Within transition-state theory on rev-vdW-DF2//r2SCAN+rVV10, the reaction AlMe3 → AlMe2* + Me* (dissociative adsorption) on InP(110) clean surface (1.47 nm² surface cell) (remark: r2SCAN+rVV10 missed its lab check on barriers) is found to have a log₁₀ of the rate of crossing the barrier from the gas, per free site, in s⁻¹, at p = 1 Torr and T = 400 °C of 4.7, a log10 of the rate constant in s⁻¹ from the adsorbed state at 100 °C of 7.5, a log10 of the rate constant in s⁻¹ from the adsorbed state at 200 °C of 8.7, a log10 of the rate constant in s⁻¹ from the adsorbed state at 300 °C of 9.5 and a log10 of the rate constant in s⁻¹ from the adsorbed state at 400 °C of 10.1.